tetragonal Lu-Fe-In compound Lu₁₂Fe₃In₂ (I4/mmm) by DFT-PBE → largest local magnetic moment (spin contribution) 0.000 μ_B
orthorhombic Eu₂Fe₂CoGe₅ (europium iron cobalt germanide) (Ibam) by PBE+U → largest local magnetic moment (spin contribution) 6.690 μ_B